Crystal, Space group, Case, Functional, Result
Cs2GaInTe4, I-42m, -, r²SCAN+rVV10, B_0 20 GPa
K2MgCl4, Pnma, temperature: 300, "Boltzmann equation in PET-MAD, on a structure that the potential relaxed and DFT didn't", "mean lattice thermal conductivity κ_L at room temperature (BTE, machine learning potential) 0.77 W/m·K; phonon thermal conductivity in the direction of highest conductivity at room temperature from Boltzmann transport calculations with an ML potential 1.05 W/m·K; MLIP-BTE phonon thermal conductivity at room temperature, minimised over all directions 0.54 W/m·K; highest-to-lowest directional ratio of lattice thermal conductivity κ_l at room temperature obtained by solving the BTE with a machine learning potential (MLP) 1.95; Tr(κ_L)/3 of the isotope-pure crystal at room temperature from the phonon Boltzmann equation with an ML interatomic potential 0.78 W/m·K; average fractional linewidth Γ/ω at room temperature from the phonon BTE with an ML potential 5.72 %"
Mg8N2Sc(01-15) surface, P-3m1, -, DFT-r2SCAN, surface energy σ 0.83 J m-2
GaGeNaO4, Pnma, carriers: electrons, DFT-HSE06, HSE06 conduction-band effective mass in the light-mass direction 0.28 m₀; HSE06 electron effective mass along the heaviest direction 0.39 m₀; electron density-of-states effective mass (HSE06) 0.33 m₀; assured electron DOS mass m_de calculated with the HSE06 hybrid functional 0.33 m₀; electron Fermi-surface complexity factor calculated with the HSE06 hybrid functional 1; assured electron complexity factor (HSE06) 1